First-principles data

Q: What does PET-OMat-S (machine-learned potential) give for Ni3In2 in P-3m1?
A: The elastic stiffness coefficient c44 is 41.85 GPa, the ν (Hill average) is 0.406, the longitudinal sound speed in the polycrystalline material is 4.061 km s⁻¹, the speed of sound (shear waves, polycrystal) is 1.617 km s⁻¹ and the Debye temperature from elastic constants is 216.6 K.

Task: estimate the GGA-PBEsol result for RbKPb2Bi2 in P3m1.
Answer: elastic stiffness coefficient c44 11.49 GPa, ν (Hill average) 0.277, longitudinal sound speed in the polycrystalline material 2.198 km s⁻¹, speed of sound (shear waves, polycrystal) 1.222 km s⁻¹ and Debye temperature from elastic constants 118.3 K

Task: estimate the HSE result for CrPtGa in P3m1 (remark: doubtful: the cell is unstable against strain in DFT).
Answer: elastic stiffness coefficient c44 34.76 GPa, ν (Hill average) 0.365, longitudinal sound speed in the polycrystalline material 4.134 km s⁻¹, speed of sound (shear waves, polycrystal) 1.905 km s⁻¹ and Debye temperature from elastic constants 258.2 K

Task: estimate the PET-OMat-S (machine-learned potential) result for MgScBi in P4/nmm.
Answer: elastic stiffness coefficient c44 22.06 GPa, ν (Hill average) 0.262, longitudinal sound speed in the polycrystalline material 3.486 km s⁻¹, speed of sound (shear waves, polycrystal) 1.980 km s⁻¹ and Debye temperature from elastic constants 220.8 K

Task: estimate the SevenNet-l3i5 (machine-learned potential) result for Mg2PdGaO6 in R3.
Answer: elastic stiffness coefficient c44 48.39 GPa, ν (Hill average) 0.358, longitudinal sound speed in the polycrystalline material 6.719 km s⁻¹, speed of sound (shear waves, polycrystal) 3.156 km s⁻¹ and Debye temperature from elastic constants 482.1 K

Task: estimate the PET-OMat-S+D3(BJ) (machine-learned potential) result for Bi2Sb2STe5 in R3m.
Answer: elastic stiffness coefficient c44 22.30 GPa and ν (Hill average) 0.290

Q: What does PET-OMat-S (machine-learned potential) give for TaNb5W4Co2 in I4mm?
A: The elastic stiffness coefficient c44 is 51.26 GPa, the ν (Hill average) is 0.364, the longitudinal sound speed in the polycrystalline material is 4.858 km s⁻¹, the speed of sound (shear waves, polycrystal) is 2.246 km s⁻¹ and the Debye temperature from elastic constants is 296.9 K.

Q: What does vdW-DF2 give for IrIn2 in Fm-3m (at the lattice parameters of IrPb2)?
A: The elastic stiffness coefficient c44 is 11.37 GPa, the ν (Hill average) is 0.270, the longitudinal sound speed in the polycrystalline material is 2.342 km s⁻¹, the speed of sound (shear waves, polycrystal) is 1.315 km s⁻¹ and the Debye temperature from elastic constants is 143.1 K.

Task: estimate the GGA-PBEsol result for ScNi2Cd in Fm-3m (on the lattice of ScPd2Cd).
Answer: elastic stiffness coefficient c44 38.12 GPa, maximum atom-resolved spin moment 0.000 μB, ν (Hill average) 0.333, longitudinal sound speed in the polycrystalline material 3.746 km s⁻¹, speed of sound (shear waves, polycrystal) 1.874 km s⁻¹ and Debye temperature from elastic constants 244.0 K

Task: estimate the PET-OMat-S (machine-learned potential) result for CSi5 in R32.
Answer: elastic stiffness coefficient c44 50.53 GPa, ν (Hill average) 0.245, calculated Vickers hardness (empirical relation) 9.628 GPa, longitudinal sound speed in the polycrystalline material 8.558 km s⁻¹, speed of sound (shear waves, polycrystal) 4.975 km s⁻¹ and Debye temperature from elastic constants 647.1 K

Task: estimate the EAM (force field) result for FeCo2Ni in P4/mmm.
Answer: elastic stiffness coefficient c44 104.8 GPa, ν (Hill average) 0.341, longitudinal sound speed in the polycrystalline material 5.249 km s⁻¹, speed of sound (shear waves, polycrystal) 2.575 km s⁻¹ and Debye temperature from elastic constants 384.8 K

Q: What does MACE-MPA-0 (machine-learned potential) give for CaLa2IrO6 in R-3?
A: The elastic stiffness coefficient c44 is 33.75 GPa, the ν (Hill average) is 0.336, the longitudinal sound speed in the polycrystalline material is 4.680 km s⁻¹, the speed of sound (shear waves, polycrystal) is 2.329 km s⁻¹ and the Debye temperature from elastic constants is 322.1 K.